Simulation summary

1. MgTi5 (P-6m2): HSE (remark: without LO-TO splitting) maximum zone-center phonon frequency (no LO-TO splitting) 286 cm-1
2. ZnAu3 (Pm-3m): MS2 mean density of states in a window of roughly ±0.2 eV centred on EF 0.321 states/eV per atom, mean Fermi speed 10.32 10⁵ m/s